DFT results

Ga-Zn-O in the amorphous phase (Ga:Zn at. ratio 1:5), Ga atom (bonded to 4 O; 3.23 Å from the defect) at an O vacancy (charge +2; the missing O was bonded to 1 Ga and 2 Zn; nearest metals Zn at 2.0 Å, Ga at 2.0 Å, Zn at 2.5 Å, Zn at 3.2 Å and Ga at 3.2 Å) / r²SCAN (remark: not checked against measurements; a learned potential made the glass; without the cell's charged background, about 0.2 eV higher per unit of positive charge; with the core hole its sign may differ) / initial-state Ga 1s binding-energy shift (relative to its element's mean in the defect-free film) 0.29 eV / initial-state Ga 1s binding-energy shift (relative to the same atom without the defect) 0.16 eV
amorphous InGaZnO$_{4}$ quenched at 270 K/ps, Ga atom (bonded to 5 O; to 4 O without the defect; 3.33 Å from the defect) at an O vacancy (charge +2; the missing O was bonded to 1 Ga and 2 Zn; nearest metals Zn at 2.2 Å, Zn at 2.4 Å, Ga at 2.5 Å, Ga at 2.7 Å and Ga at 2.7 Å) / r²SCAN (remark: not checked against measurements; a learned potential made the glass; includes a lasting rearrangement of the glass; without the cell's charged background, about 0.2 eV higher per unit of positive charge; with the core hole its sign may differ) / initial-state Ga 1s binding-energy shift (relative to its element's mean in the defect-free film) 0.01 eV / initial-state Ga 1s binding-energy shift (relative to the same atom without the defect) 0.21 eV
Ga$_{2}$O$_{3}$ in the amorphous phase, Ga atom (bonded to 4 O; 3.66 Å from the defect) at an O vacancy (charge 0; the missing O was bonded to 3 Ga; nearest metals Ga at 1.4 Å, Ga at 1.6 Å, Ga at 2.1 Å, Ga at 3.0 Å and Ga at 3.4 Å) / r²SCAN (remark: not checked against measurements; a learned potential made the glass; with the core hole its sign may differ) / initial-state Ga 1s binding-energy shift (relative to its element's mean in the defect-free film) 0.24 eV / initial-state Ga 1s binding-energy shift (relative to the same atom without the defect) -0.03 eV
amorphous In-Ga-Zn oxide (In:Ga:Zn = 3:1:2), Ga atom (bonded to 5 O; 3.14 Å from the defect) at an O vacancy (charge 0; the missing O was bonded to 2 In and 1 Ga; nearest metals In at 1.7 Å, In at 2.3 Å, Ga at 2.4 Å, Ga at 3.1 Å and Zn at 3.5 Å) / r²SCAN (remark: not checked against measurements; a learned potential made the glass; it may ionize in a larger cell; with the core hole its sign may differ) / initial-state Ga 1s binding-energy shift (relative to its element's mean in the defect-free film) 0.41 eV / initial-state Ga 1s binding-energy shift (relative to the same atom without the defect) 0.10 eV
In-Ga-O in the amorphous phase (In:Ga at. ratio 1:1), Ga atom (with a share of the trapped electrons; neighbours O at 1.89, 1.93 and 1.96 Å; nearest metal In at 2.77 Å; 1.69 Å from the defect) at an O vacancy holding one H (charge -1; as H on metal; the missing O was bonded to 3 In and 1 Ga; nearest metals Ga at 1.7 Å, In at 1.8 Å, In at 2.5 Å, Ga at 3.6 Å and Ga at 3.7 Å) / r²SCAN (remark: not checked against measurements; a learned potential made the glass; metals trap two of the electrons, and in HSE06 such forms are almost never as stable as charge +1; without the cell's charged background, about 0.2 eV higher per unit of positive charge; with the core hole its sign may differ) / initial-state Ga 1s binding-energy shift (relative to its element's mean in the defect-free film) 0.06 eV / initial-state Ga 1s binding-energy shift (relative to the same atom without the defect) -0.24 eV
amorphous In-Ga oxide (In:Ga = 1:5), Ga atom (bonded to 5 O; 3.13 Å from the defect) at interstitial H (charge -1; as H on metal; nearest metals Ga at 1.5 Å, Ga at 2.8 Å, Ga at 3.1 Å, Ga at 3.3 Å and In at 3.4 Å) / r²SCAN (remark: not checked against measurements; a learned potential made the glass; usually not the lowest form at this charge; without the cell's charged background, about 0.2 eV higher per unit of positive charge; with the core hole its sign may differ) / initial-state Ga 1s binding-energy shift (relative to its element's mean in the defect-free film) -0.33 eV / initial-state Ga 1s binding-energy shift (relative to the same atom without the defect) 0.03 eV
amorphous In-Ga-Zn oxide (In:Ga:Zn = 1:4:1), Ga atom (bonded to 5 O; 3.03 Å from the defect) at an O vacancy holding one H (charge -1; as H on metal; the missing O was bonded to 1 In and 2 Ga; nearest metals Ga at 1.4 Å, In at 1.9 Å, Ga at 2.1 Å, In at 3.4 Å and Ga at 3.5 Å) / r²SCAN (remark: not checked against measurements; a learned potential made the glass; metals trap two of the electrons, and in HSE06 such forms are almost never as stable as charge +1; without the cell's charged background, about 0.2 eV higher per unit of positive charge; with the core hole its sign may differ) / initial-state Ga 1s binding-energy shift (relative to its element's mean in the defect-free film) -0.04 eV / initial-state Ga 1s binding-energy shift (relative to the same atom without the defect) -0.23 eV
In-Ga-O in the amorphous phase (In:Ga at. ratio 1:2), Ga atom (bonded to 5 O; 2.78 Å from the defect) at interstitial H (charge +1; as a hydroxyl; nearest metals Ga at 2.4 Å, Ga at 2.4 Å, Ga at 2.7 Å, Ga at 2.8 Å and Ga at 3.0 Å) / r²SCAN (remark: not checked against measurements; a learned potential made the glass; includes a lasting rearrangement of the glass; without the cell's charged background, about 0.2 eV higher per unit of positive charge; with the core hole its sign may differ) / initial-state Ga 1s binding-energy shift (relative to its element's mean in the defect-free film) 0.19 eV / initial-state Ga 1s binding-energy shift (relative to the same atom without the defect) 0.08 eV
Ga-Zn-O in the amorphous phase (Ga:Zn at. ratio 1:1), Ga atom (bonded to 4 O; 3.77 Å from the defect) at interstitial H (charge +1; as a hydroxyl; nearest metals Zn at 2.3 Å, Zn at 2.4 Å, Zn at 2.5 Å, Zn at 2.8 Å and Zn at 3.2 Å) / r²SCAN (remark: not checked against measurements; a learned potential made the glass; without the cell's charged background, about 0.2 eV higher per unit of positive charge; with the core hole its sign may differ) / initial-state Ga 1s binding-energy shift (relative to its element's mean in the defect-free film) 0.05 eV / initial-state Ga 1s binding-energy shift (relative to the same atom without the defect) 0.04 eV
amorphous In-Ga-Zn-O (In:Ga:Zn = 2:3:1), Ga atom (neighbours O at 1.78, 1.94 and 1.95 Å; H at 1.54 Å; nearest metal Ga at 3.08 Å; 1.54 Å from the defect) at interstitial H (charge -1; as H on metal; nearest metals Ga at 1.5 Å, Ga at 1.9 Å, Ga at 3.1 Å, Ga at 3.6 Å and In at 3.8 Å) / r²SCAN (remark: not checked against measurements; a learned potential made the glass; usually not the lowest form at this charge; includes a lasting rearrangement of the glass; without the cell's charged background, about 0.2 eV higher per unit of positive charge; with the core hole its sign may differ) / initial-state Ga 1s binding-energy shift (relative to its element's mean in the defect-free film) 0.04 eV / initial-state Ga 1s binding-energy shift (relative to the same atom without the defect) -0.05 eV
Ga-Zn-O in the amorphous phase (Ga:Zn at. ratio 5:1), Ga atom (bonded to 5 O; 3.50 Å from the defect) at an O vacancy holding one H (charge +1; as H on metal; the missing O was bonded to 3 Ga; nearest metals Ga at 1.8 Å, Ga at 2.0 Å, Ga at 2.0 Å, Zn at 3.2 Å and Ga at 3.4 Å) / r²SCAN (remark: not checked against measurements; a learned potential made the glass; includes a lasting rearrangement of the glass; without the cell's charged background, about 0.2 eV higher per unit of positive charge; with the core hole its sign may differ) / initial-state Ga 1s binding-energy shift (relative to its element's mean in the defect-free film) 0.27 eV / initial-state Ga 1s binding-energy shift (relative to the same atom without the defect) 0.26 eV
amorphous In-Ga-Zn-O (In:Ga:Zn = 3:2:1), Ga atom (bonded to 4 O; 3.51 Å from the defect) at interstitial H (charge -1; as a hydroxyl; nearest metals In at 2.6 Å, In at 2.7 Å, In at 2.9 Å, In at 2.9 Å and Ga at 3.2 Å) / r²SCAN (remark: not checked against measurements; a learned potential made the glass; it may ionize in a larger cell; metals trap two of the electrons, and in HSE06 such forms are almost never as stable as charge +1; without the cell's charged background, about 0.2 eV higher per unit of positive charge; with the core hole its sign may differ) / initial-state Ga 1s binding-energy shift (relative to its element's mean in the defect-free film) -0.27 eV / initial-state Ga 1s binding-energy shift (relative to the same atom without the defect) -0.10 eV
amorphous In-Ga-Zn oxide (In:Ga:Zn = 2:2:1), Ga atom (bonded to 6 O; 3.34 Å from the defect) at interstitial H (charge -1; as a hydroxyl; nearest metals Zn at 2.4 Å, In at 2.7 Å, In at 2.8 Å, Ga at 2.9 Å and In at 3.1 Å) / r²SCAN (remark: not checked against measurements; a learned potential made the glass; metals trap two of the electrons, and in HSE06 such forms are almost never as stable as charge +1; without the cell's charged background, about 0.2 eV higher per unit of positive charge; with the core hole its sign may differ) / initial-state Ga 1s binding-energy shift (relative to its element's mean in the defect-free film) -0.41 eV / initial-state Ga 1s binding-energy shift (relative to the same atom without the defect) -0.06 eV
amorphous Ga-Zn oxide (Ga:Zn = 2:1), Ga atom (bonded to 4 O; 2.99 Å from the defect) at an O vacancy holding two H (charge 0; as two H on metals; the missing O was bonded to 3 Ga; nearest metals Ga at 1.6 Å, Ga at 2.2 Å, Ga at 3.1 Å, Zn at 3.2 Å and Ga at 3.3 Å) / r²SCAN (remark: not checked against measurements; a learned potential made the glass; with the core hole its sign may differ) / initial-state Ga 1s binding-energy shift (relative to its element's mean in the defect-free film) 0.15 eV / initial-state Ga 1s binding-energy shift (relative to the same atom without the defect) 0.35 eV
amorphous In-Ga-Zn-O (In:Ga:Zn = 1:3:2), Ga atom (bonded to 4 O; 2.95 Å from the defect) at interstitial H (charge +1; as a hydroxyl; nearest metals Ga at 2.4 Å, Zn at 2.5 Å, Zn at 2.8 Å, Zn at 2.9 Å and Zn at 2.9 Å) / r²SCAN (remark: not checked against measurements; a learned potential made the glass; without the cell's charged background, about 0.2 eV higher per unit of positive charge; with the core hole its sign may differ) / initial-state Ga 1s binding-energy shift (relative to its element's mean in the defect-free film) 0.12 eV / initial-state Ga 1s binding-energy shift (relative to the same atom without the defect) 0.12 eV
amorphous In-Ga-Zn-O (In:Ga:Zn = 10:1:1), Ga atom (bonded to 4 O; 3.03 Å from the defect) at interstitial H (charge -1; as H on metal; nearest metals In at 1.9 Å, In at 2.0 Å, Ga at 2.8 Å, Ga at 3.0 Å and In at 3.1 Å) / r²SCAN (remark: not checked against measurements; a learned potential made the glass; usually not the lowest form at this charge; without the cell's charged background, about 0.2 eV higher per unit of positive charge; with the core hole its sign may differ) / initial-state Ga 1s binding-energy shift (relative to its element's mean in the defect-free film) 0.00 eV / initial-state Ga 1s binding-energy shift (relative to the same atom without the defect) -0.19 eV
In-Ga-O in the amorphous phase (In:Ga at. ratio 3:1), Ga atom (bonded to 5 O; 3.26 Å from the defect) at an O vacancy holding one H (charge +1; as H on metal; the missing O was bonded to 1 In and 2 Ga; nearest metals Ga at 2.1 Å, In at 2.3 Å, Ga at 2.7 Å, Ga at 3.3 Å and In at 3.5 Å) / r²SCAN (remark: not checked against measurements; a learned potential made the glass; without the cell's charged background, about 0.2 eV higher per unit of positive charge; with the core hole its sign may differ) / initial-state Ga 1s binding-energy shift (relative to its element's mean in the defect-free film) -0.22 eV / initial-state Ga 1s binding-energy shift (relative to the same atom without the defect) -0.01 eV
In-Ga-O in the amorphous phase (In:Ga at. ratio 2:1), Ga atom (bonded to 5 O; 3.15 Å from the defect) at an O vacancy (charge +2; the missing O was bonded to 3 In and 1 Ga; nearest metals In at 2.1 Å, Ga at 2.1 Å, In at 2.4 Å, In at 2.7 Å and Ga at 3.1 Å) / r²SCAN (remark: not checked against measurements; a learned potential made the glass; without the cell's charged background, about 0.2 eV higher per unit of positive charge; with the core hole its sign may differ) / initial-state Ga 1s binding-energy shift (relative to its element's mean in the defect-free film) -0.10 eV / initial-state Ga 1s binding-energy shift (relative to the same atom without the defect) 0.12 eV
amorphous In-Ga-Zn-O (In:Ga:Zn = 3:1:1), Ga atom (bonded to 5 O; to 4 O without the defect; 3.27 Å from the defect) at an O vacancy holding one H (charge -1; as H on metal; the missing O was bonded to 2 In and 1 Zn; nearest metals Ga at 1.1 Å, Zn at 1.8 Å, Zn at 2.0 Å, In at 3.3 Å and Zn at 3.4 Å) / r²SCAN (remark: not checked against measurements; a learned potential made the glass; it may ionize in a larger cell; metals trap two of the electrons, and in HSE06 such forms are almost never as stable as charge +1; without the cell's charged background, about 0.2 eV higher per unit of positive charge; with the core hole its sign may differ) / initial-state Ga 1s binding-energy shift (relative to its element's mean in the defect-free film) 0.39 eV / initial-state Ga 1s binding-energy shift (relative to the same atom without the defect) 0.00 eV
amorphous In-Ga-Zn-O (In:Ga:Zn = 1:2:1), Ga atom (neighbours O at 1.81, 1.85, 1.89 and 1.90 Å; nearest metal Zn at 3.04 Å; 3.02 Å from the defect) at interstitial H (charge +1; as a hydroxyl; nearest metals Zn at 2.3 Å, Ga at 2.5 Å, In at 2.7 Å, Zn at 2.8 Å and Ga at 3.0 Å) / r²SCAN (remark: not checked against measurements; a learned potential made the glass; includes a lasting rearrangement of the glass; without the cell's charged background, about 0.2 eV higher per unit of positive charge; with the core hole its sign may differ) / initial-state Ga 1s binding-energy shift (relative to its element's mean in the defect-free film) -0.18 eV / initial-state Ga 1s binding-energy shift (relative to the same atom without the defect) -0.26 eV
amorphous In-Ga-Zn-O (In:Ga:Zn = 2:1:2), Ga atom (bonded to 4 O; 3.61 Å from the defect) at an O vacancy holding one H (charge +1; as H on metal; the missing O was bonded to 1 In, 1 Ga and 1 Zn; nearest metals Ga at 1.6 Å, Zn at 2.0 Å, In at 2.4 Å, Zn at 3.5 Å and Zn at 3.7 Å) / r²SCAN (remark: not checked against measurements; a learned potential made the glass; without the cell's charged background, about 0.2 eV higher per unit of positive charge; with the core hole its sign may differ) / initial-state Ga 1s binding-energy shift (relative to its element's mean in the defect-free film) -0.07 eV / initial-state Ga 1s binding-energy shift (relative to the same atom without the defect) 0.16 eV
amorphous In-Ga-Zn-O (In:Ga:Zn = 5:1:6), Ga atom (bonded to 4 O; 3.94 Å from the defect) at interstitial H (charge +1; as a hydroxyl; nearest metals Zn at 2.3 Å, In at 2.4 Å, In at 2.5 Å, Zn at 2.6 Å and In at 3.0 Å) / r²SCAN (remark: not checked against measurements; a learned potential made the glass; without the cell's charged background, about 0.2 eV higher per unit of positive charge; with the core hole its sign may differ) / initial-state Ga 1s binding-energy shift (relative to its element's mean in the defect-free film) -0.05 eV / initial-state Ga 1s binding-energy shift (relative to the same atom without the defect) 0.11 eV
amorphous In-Ga-Zn-O (In:Ga:Zn = 1:1:4), Ga atom (bonded to 4 O and 1 H; to 5 O without the defect; 1.85 Å from the defect) at an O vacancy holding one H (charge -1; as H on metal; the missing O was bonded to 1 In, 1 Ga and 2 Zn; nearest metals Zn at 1.6 Å, In at 1.6 Å, Zn at 2.1 Å, Zn at 2.4 Å and Ga at 2.9 Å) / r²SCAN (remark: not checked against measurements; a learned potential made the glass; it may ionize in a larger cell; metals trap two of the electrons, and in HSE06 such forms are almost never as stable as charge +1; without the cell's charged background, about 0.2 eV higher per unit of positive charge; with the core hole its sign may differ) / initial-state Ga 1s binding-energy shift (relative to its element's mean in the defect-free film) -0.07 eV / initial-state Ga 1s binding-energy shift (relative to the same atom without the defect) 0.07 eV
amorphous In-Ga-Zn-O (In:Ga:Zn = 4:2:3), Ga atom (bonded to 5 O; 2.98 Å from the defect) at an O vacancy holding two H (charge 0; as two H on metals; the missing O was bonded to 3 In; nearest metals In at 2.0 Å, In at 2.2 Å, In at 2.3 Å, Ga at 3.0 Å and Zn at 3.1 Å) / r²SCAN (remark: not checked against measurements; a learned potential made the glass; with the core hole its sign may differ) / initial-state Ga 1s binding-energy shift (relative to its element's mean in the defect-free film) 0.00 eV / initial-state Ga 1s binding-energy shift (relative to the same atom without the defect) -0.01 eV
amorphous In-Ga-Zn-O (In:Ga:Zn = 4:1:1), Ga atom (bonded to 4 O; 3.66 Å from the defect) at interstitial H (charge -1; as H on metal; nearest metals Zn at 1.7 Å, Ga at 1.7 Å, Zn at 2.3 Å, Zn at 2.7 Å and Ga at 3.1 Å) / r²SCAN (remark: not checked against measurements; a learned potential made the glass; usually not the lowest form at this charge; without the cell's charged background, about 0.2 eV higher per unit of positive charge; with the core hole its sign may differ) / initial-state Ga 1s binding-energy shift (relative to its element's mean in the defect-free film) 0.20 eV / initial-state Ga 1s binding-energy shift (relative to the same atom without the defect) -0.16 eV